Calculated properties

Formula	Space group	Case	Method	Remark	Result	experimental value
CoCd6	R-3, no. 148	-	HSE06	-	calculated E_g 0.0 eV	-
tetragonal perovskite SnSrO3	-	-1.2% uniaxial strain along [110]	HSE06	-	calculated E_g 3.6 eV	unstrained SnSrO3 (orthorhombic, Pnma): optical gap 3.88 eV (powder, UV-Vis reflectance)
Au2HgSiSe4	Pmn21	-	PET-OMAD-S (machine-learned potential)	-	E_form -0.1 eV/atom	-
Te2Se	P63mc	+3% uniaxial strain along [0001]	r2SCAN+D3(BJ)	doubtful	hole effective mass (harmonic mean over directions) 0.364 m0	-